Calculated properties

[r²SCAN] orthorhombic Ti₂TaRuAl₈ in Amm2, point defect Ta(Ti)× (site 2 of 2), supercell size: 36 atoms: N(E) within ~0.4 eV of E_F = 0.458 states/eV per atom
[PBE] wurtzite zinc telluride, point defect V(Te)×, supercell size: 36 atoms: mean radial shift ⟨Δr⟩ of the defect's first neighbours (negative if inward) = -0.081 angstrom, max. displacement of host atoms = 1.339 angstrom
[r²SCANh] InAl2GaS6 in R3, neutral In-on-Al antisite (site 1 of 2), 30-atom cell: calculated widest band gap in the vicinity of the Fermi level = 2.847 eV, calculated E_gap (HOMO-LUMO) = 2.847 eV
[HSE06@PBE] orthorhombic SnSi₃ in Fmm2, (010) face, H-terminated 14.5 Å slab: calculated bandgap energy = 1.00 eV